Calculated properties

We ran HSE06 on r2SCAN+rVV10 geometries on polar orthorhombic (Pca21) ZrO2 with Sn on 3.12% of the cation sites and uncompensated vacancies on 3.12% of the O sites (stress-free, one quasi-random Zr31SnO62 cell, uniform polarization reversal with the polar and spacer layers swapping roles) and found that its calculated band gap (at the transition state) is 2.43 eV.

We ran HSE on wurtzite AlN with Zn on 12.5% of the cation sites and Si on 12.5% of the cation sites (stress-free, one quasi-random Al36Zn6Si6N48 cell) (remark: this method missed its lab check) and found that its calculated band gap (counting any defect levels) is 4.09 eV.

When polar o-Hf0.5Zr0.5O2 co-doped on the cation sublattice with Ga (12.5%) and Nb (12.5%) (zero stress, one Hf12Zr12Ga4Nb4O64 special quasirandom structure (SQS)) is calculated with HSE06 on r2SCAN+rVV10 geometries (remark: not checked against measurements), the calculated band gap (counting any defect levels) is 4.54 eV.

We ran HSE06 on r2SCAN+rVV10 geometries on wurtzite GaN alloyed with In at 33.3% of the cation sites (no applied stress, one quasirandom Ga32In16N48 supercell, lowest-energy route found for polarity inversion of 48 f.u., path unconstrained) and found that its calculated band gap (at the transition state) is 1.99 eV.

When cubic rocksalt (B1) AlN with 4.17% yttrium substitution on the cation sublattice (zero stress, one Al46Y2N48 special quasirandom structure (SQS)) is calculated with HSE06 on r2SCAN+rVV10 geometries (remark: this method missed its lab check), the calculated band gap (counting any defect levels) is 5.27 eV.

When rutile TiO2 ((101) epitaxial film at a biaxial misfit strain of -1%, P21/c phase) is calculated with GGA-PBEsol (remark: not checked against measurements), the calculated band gap is 1.86 eV.

We ran HSE06 on r2SCAN+rVV10 geometries on NaCl-type MgO with 2 Be substituted for Mg per 16 formula units (fully strained (111) epitaxial film on VN, one quasi-random configuration, SG P1) (remark: not checked against measurements) and found that its calculated band gap is 6.70 eV.

We ran HSE06 on r2SCAN+rVV10 geometries on anatase-phase TiO2 in which tin replaces 1 of the titanium atoms in 8 formula units (P-42m symmetry, under stress-free conditions) (remark: not checked against measurements) and found that its calculated band gap is 3.74 eV.

We ran HSE06 on r2SCAN+rVV10 geometries on ZrO2 (polar orthorhombic Pca2₁) doped with Mn on 9.38% of the cation sublattice and charge-balanced by vacancies on 4.69% of O sites (zero stress, one Zr29Mn3O61 SQS supercell, coherent switching, oxygen moving across the cation planes, Pbcm pathway) (remark: a more distorted form of the stress-free polar phase is lower) and found that its calculated band gap (at the transition state) is 2.97 eV.

We ran r²SCAN on Tm-doped, O-deficient tetragonal Hf0.5Zr0.5O2 (P42/nmc) with Tm on 18.8% of cation sites and compensating vacancies on 4.69% of O sites (zero stress, one Hf13Zr13Tm6O61 special quasirandom structure (SQS)) (remark: not checked against measurements; nearer to cubic than to tetragonal; 4f levels left out) and found that its calculated band gap (counting any defect levels) is 4.43 eV.

We ran GGA-PBEsol on AlN in the flat-layer P6_3/mmc-type hexagonal structure (planarity imposed), with Zn on 8.33% and Si on 8.33% of cation sites (on a wurtzite-phase (0001) template at +3% epitaxial strain, single quasirandom Al40Zn4Si4N48 supercell) (remark: the same calculation in HSE06 missed its lab check) and found that its calculated band gap (counting any defect levels) is 3.02 eV.

When a 180° wall with an (010) wall plane in the polar o-phase (Pca2_1) of HfO2 (under -3% biaxial strain in the plane perpendicular to the polar axis, tetragonal pattern retained, polar layers displaced by ½ unit cell) is calculated with HSE06 on r2SCAN+rVV10 geometries (remark: not checked against measurements), the calculated band gap (of a single domain, on the supercell's k-mesh) is 6.05 eV, the calculated band gap (with the walls, on the supercell's k-mesh) is 5.97 eV, the valence band edge relative to a single domain's is 0.09 eV and the conduction band edge relative to a single domain's is 0.01 eV.

We ran DFT-LDA on Ti-substituted GaN in the zinc blende structure, 12.5% of cation sites, charge-balanced by empty cation sites (4.17% of cation sites) (zero stress, one Ga40Ti6N48 special quasirandom structure (SQS)) (remark: the same calculation in HSE06 missed its lab check) and found that its calculated band gap (counting any defect levels) is 1.48 eV.

We ran HSE on wurtzite-type GaN with zinc substituted on 8.33% and silicon on 8.33% of the cation sites (zero stress, one Ga40Zn4Si4N48 special quasirandom structure (SQS)) (remark: this method missed its lab check) and found that its calculated band gap (counting any defect levels) is 2.90 eV.

When the antipolar Pbca phase of ZrO2 with uncompensated oxygen vacancies at 1.56% of the oxygen sites (fully relaxed Zr32O63 supercell) is calculated with HSE06 on r2SCAN+rVV10 geometries (remark: not checked against measurements), the calculated band gap (counting any defect levels) is 2.30 eV.

When polar orthorhombic (Pca21) ZrO2 with Ba on 3.12% of the cation sites and compensating vacancies on 1.56% of the O sites (clamped to the polar phase's (001) plane at -1% biaxial strain, in its own lowest orientation, one quasi-random Zr31BaO63 cell) is calculated with HSE06 on r2SCAN+rVV10 geometries (remark: not checked against measurements), the calculated band gap (counting any defect levels) is 5.34 eV.

We ran HSE06 on r2SCAN+rVV10 geometries on polar orthorhombic (Pca21) HfO2 with Sc on 3.12% of the cation sites and Nb on 3.12% of the cation sites (stress-free, one quasi-random Hf30ScNbO64 cell) (remark: not checked against measurements) and found that its calculated band gap (counting any defect levels) is 4.63 eV.

When antipolar orthorhombic (Pbca) Hf0.5Zr0.5O2 with Sb on 12.5% of the cation sites and compensating vacancies on 3.12% of the O sites (stress-free, one quasi-random Hf14Zr14Sb4O62 cell) is calculated with HSE06 on r2SCAN+rVV10 geometries (remark: not checked against measurements), the calculated band gap (counting any defect levels) is 3.22 eV.

We ran HSE06 on r2SCAN+rVV10 geometries on tetragonal (P42/nmc) ZrO2 co-doped with La on 6.25% and Ce on 3.12% of the cation sites, with compensating vacancies on 1.56% of the O sites (zero stress, one Zr29La2CeO63 special quasirandom structure (SQS)) (remark: not checked against measurements) and found that its calculated band gap (counting any defect levels) is 3.98 eV.

When tetragonal (P42/nmc) Hf0.5Zr0.5O2 co-doped with Gd on 12.5% and Ce on 6.25% of the cation sites, with compensating vacancies on 3.12% of the O sites (zero stress, one Hf13Zr13Gd4Ce2O62 special quasirandom structure (SQS)) is calculated with r2SCAN+rVV10 (remark: not checked against measurements; the tetragonal cell is distorted, and is tetragonal only on average; nearer to cubic than to tetragonal; 4f levels left out), the calculated band gap (counting any defect levels) is 2.15 eV.

When magnesium and tantalum co-doped zinc blende AlN, 8.33 at.% Mg and 4.17 at.% Ta on the cation sublattice (zero stress, one Al42Mg4Ta2N48 special quasirandom structure (SQS)) is calculated with GGA-PBEsol (remark: the same calculation in HSE06 missed its lab check), the calculated band gap (counting any defect levels) is 1.63 eV.

We ran HSE06 on r2SCAN+rVV10 geometries on Hf0.5Zr0.5O2:Si (Pca2₁, Si on 6.25% of cation sites) ((001) thin film, -2% epitaxial strain, one Hf15Zr15Si2O64 SQS supercell, lowest unconstrained path found for ferroelectric switching of 32 f.u.) and found that its calculated band gap (at the transition state) is 5.64 eV.

We ran r²SCAN on monoclinic (P21/c) HfO2 with Sc on 3.12% of the cation sites and F on 1.56% of the anion sites (stress-free, one quasi-random Hf31ScO63F cell) (remark: not checked against measurements) and found that its calculated band gap (counting any defect levels) is 4.60 eV.

We ran r²SCAN on wurtzite GaN with Zn on 8.33% of the cation sites and O on 8.33% of the anion sites (stress-free, one quasi-random Ga44Zn4N44O4 cell) (remark: the same calculation in HSE06 missed its lab check) and found that its calculated band gap (counting any defect levels) is 2.10 eV.